Simulation summary

We ran HSE on near-interface Al_Ga plus F in an a-Al2O3/a-InGaZnO4 stack (0.4 Å into the amorphous InGaZnO4 from interface 1) (remark: one site in one model) and found that its total spin magnetic moment (q = -1) is 0.00 μ_B.

When an O atom (bonded to 2 Ga and 1 Zn; 2.92 Å from the defect) at an O vacancy holding two H (charge +2; as one H on metal and a hydroxyl; the missing O was bonded to 2 In, 1 Ga and 1 Zn; nearest metals Ga at 1.9 Å, Zn at 2.1 Å, In at 2.3 Å, In at 2.5 Å and Zn at 3.3 Å) in amorphous InGaZnO4 cooled from the melt at 3 K/ps is calculated with r²SCAN (remark: such values missed their lab check; a learned potential made the glass), the ¹⁷O NMR quadrupolar coupling parameter C_Q is 5.36 MHz and the quadrupolar asymmetry is 0.63.